## gas-phase dissociative ionization e⁻ + GaCl3(SMe2) → GaCl3 + Me2S⁺ + 2 e⁻
ωB97M-V//ωB97X-D3(BJ) results
remark: not checked against measurements
thermochemical reaction threshold ΔE(0 K): 9.71 eV

## gas-phase reaction RuCpH(CO)2 → RuH(CO)2 + Cp
a collision-limit estimate on ωB97M(2)//PBE0-D3(BJ) results
remark: not checked against measurements; far from the other functionals
upper bound on log10(k∞/s⁻¹) at 200 °C: -34.3
upper bound on log10(k∞/s⁻¹) at 300 °C: -24.7
upper bound on log10(k∞/s⁻¹) at 400 °C: -17.9

## amorphous InGaZnO4 of low density (4.75 g/cm³), H atom (neighbours Ga at 1.59 Å (which has 3 O), Zn at 2.02 Å (4 O); nearest O at 2.46 and 2.69 Å) at an O vacancy holding one H (charge 0; as H on metal; the missing O was bonded to 2 In, 1 Ga and 1 Zn; nearest metals Zn at 2.0 Å, Ga at 2.2 Å, In at 2.6 Å, In at 2.9 Å and Ga at 3.2 Å)
LAK on r2SCAN geometries results
remark: not checked against measurements; a learned potential made the glass; this form is never the stable one in HSE06
A_iso(¹H): 9.3 MHz
A_min(¹H) (hyperfine principal value of smallest magnitude): 8.3 MHz
middle eigenvalue of the ¹H hyperfine matrix (ordered by magnitude): 8.6 MHz
¹H hyperfine coupling tensor principal component (largest in magnitude): 10.9 MHz

## a free-standing (111) film of 8 cation layers cut from polar orthorhombic (Pca21) Hf0.5Zr0.5O2, polar axis c, Hf and Zr in alternate planes, with 4 × (O replaced by 2 F) on each face per 45 Å² cell
r2SCAN+rVV10 results
remark: not checked against measurements
average bond length in cation layer 1 from the positive polar surface: 2.105 Å
average bond length in cation layer 2 from the positive polar surface: 2.135 Å
average bond length in cation layer 3 from the positive polar surface: 2.132 Å
average bond length in cation layer 4 from the positive polar surface: 2.131 Å
average bond length in cation layer 5 from the positive polar surface: 2.129 Å
average bond length in cation layer 6 from the positive polar surface: 2.127 Å

## gas-phase reaction MoO2F → MoO2 + F
ωB97M(2)//PBE0-D3(BJ) results
reaction enthalpy ΔrH at T = 298 K: 571.7 kJ/mol

## gas-phase reaction MoOCl(OH)⁻ → MoO(OH) + Cl⁻
ωB97M-V//ωB97X-D3(BJ) results
remark: not checked against measurements
fragmentation energy at 0 K: 2.45 eV

## bare TiN(100), reaction Ru(tmm)(CO)3 → Ru(tmm)(CO)2* + CO* (Ru(tmm)(CO)3 = tricarbonyl(trimethylenemethane)ruthenium) at a full inhibitor layer of pyrrole (bound by pyrrole → C4H4N* + ½ H2; 3.9 per nm²), 1.78 nm² cell, gas at 10 Pa
transition-state theory on optB88-vdW//r2SCAN+rVV10 results
remark: not checked against measurements; from a constrained structure, not a true saddle; the inhibitors move aside, over an unknown barrier; with estimated vibrations
Arrhenius activation energy of the reaction from the adsorbed state at 250 °C: 1.97 eV
log10 of the first-order rate constant for reaction of the adsorbed species, in s⁻¹, at 250 °C: -5.9
common logarithm of the rate coefficient for the reverse process (per second) at 250 °C: 7.1
log10 of the gross forward rate per site in s⁻¹ at 250 °C, not corrected for the reverse reaction: -10.3

## Si4O5N2 on (001)-oriented Si, added F atom (bonded to 1 Si at 1.64 Å; 0.9 Å into the Si from the interface) at a Si dangling bond (backed by three Si, a centre of the Pb family) with added F (charge 0; 0.9 Å into the Si from the interface) in a stack
HSE06 ΔSCF results
remark: atoms' shifts narrowly missed their lab check; one small model of the interface
F 1s core-level binding energy referenced to the Si VBM, calibrated against one measured line: 684.83 eV

## rutile TiO2/SnO2 (101) superlattice, fully relaxed P21/c cell, 2/1 cation-plane repeat, ideal rutile coordinate system
PBEsol on r2SCAN+rVV10 geometries results
remark: not checked against measurements; the rutile cell can't hold a distortion that may lower it
average BEC of O along a: -2.58 e
average Z*bb(O): -2.62 e
mean oxygen Born dynamical charge along c: -3.07 e

## non-crystalline In-Zn oxide of metal composition In:Zn = 1:3, O atom (bonded to 1 In and 3 Zn; 3.23 Å from the defect) at an O vacancy holding two H (charge +2; as one H on metal and a hydroxyl; the missing O was bonded to 2 In and 2 Zn; nearest metals Zn at 1.8 Å, Zn at 2.3 Å, In at 2.5 Å, In at 2.6 Å and Zn at 2.8 Å)
HSE06 on r2SCAN geometries results
remark: such values missed their lab check; a learned potential made the glass
electric quadrupole coupling constant C_Q of the O-17 nucleus: -1.93 MHz

## free-standing (011) slab of polar orthorhombic (Pca21) ZrO2 with 8 cation layers, [001] polar axis, nitrogen replacing surface oxygen, 1 × (2 N for 3 O) per face per 38 Å²
r2SCAN+rVV10 results
remark: not checked against measurements; it may have no barrier to the lower form; only metastable
mean bond length of N bound to 4 cations (inside the film): 2.15 Å
mean Bader charge of N bound to 4 cations (inside the film): -1.69 e

## WSi2 (space group I4/mmm), O on Si's site at the stacking fault on (110), 1/4[1-11] translation across the fault plane
r2SCAN results
remark: not checked against measurements; the reference site may not be converged; a lower structure may be missing
segregation energy at the site closest to the fault plane (negative = bound): -0.648 eV

## aminated m-HfO2(001) (3.8 μ-NH2 and 3.8 μ-OH per nm²), reaction NH2* + BuSH → SBu* + NH3 (BuSH = butanethiol), 1.06 nm² supercell, gas pressure 10 Pa
transition-state theory on HSE06-D3(BJ)//r2SCAN+rVV10 results
remark: r2SCAN+rVV10 missed its lab check on sticking probabilities; the slab has a lower form
common logarithm of the net per-site reaction rate in s⁻¹ at 150 °C, competition from other reactions ignored: 3.9
common logarithm of the net per-site reaction rate in s⁻¹ at 250 °C, competition from other reactions ignored: 3.0
common logarithm of the net per-site reaction rate in s⁻¹ at 350 °C, competition from other reactions ignored: 2.4
common logarithm of the net per-site reaction rate in s⁻¹ at 450 °C, competition from other reactions ignored: 1.9

## dissociation of adsorbed CH3CC into adsorbed CH2CC and adsorbed H on the Si-terminated (021) surface of C49-TiSi2 (indexed with a < c < b)
harmonic transition-state theory on optB88-vdW//rev-vdW-DF2 results
remark: the same calculation in rev-vdW-DF2 missed its lab check on barriers
log10(kf/s⁻¹) at 200 °C: 1.6
log10(kf/s⁻¹) at 300 °C: 3.5
log10(kf/s⁻¹) at 400 °C: 4.8
common logarithm of the rate constant of the back reaction in s⁻¹ per site, at 300 °C and unit coverages: 4.5

## Al (space group Fm-3m), free-standing 0.69 nm thick (111) film, 3 layers of atoms, upper face decorated with ordered nitrogen adatoms (7.3 nm⁻²), J ∥ [10-1], T = 300 K, decomposed by projected weight in spheres around the atoms
r2SCAN results
ballistic conductance fraction on the N adatoms: 12.4 %
ballistic conductance projected onto layer 1 from the top, normalized to the total: 15.4 %
ballistic conductance projected onto layer 2 from the top, normalized to the total: 33.3 %
ballistic conductance projected onto layer 3 from the top, normalized to the total: 38.8 %

## SiClOCH(CH2N(CH3)2)(CH3)* → dmap* + SiCl* on Si-terminated NiSi2(111), dmap: 1-dimethylamino-2-propoxide
harmonic transition-state theory on r2SCAN+rVV10//rev-vdW-DF2 results
remark: the same calculation in rev-vdW-DF2 missed its lab check on barriers
log10(kf/s⁻¹) at 200 °C: 10.8
log10(kf/s⁻¹) at 300 °C: 11.2
log10(kf/s⁻¹) at 400 °C: 11.4
common logarithm of the rate constant of the back reaction in s⁻¹ per site, at 300 °C and unit coverages: 8.6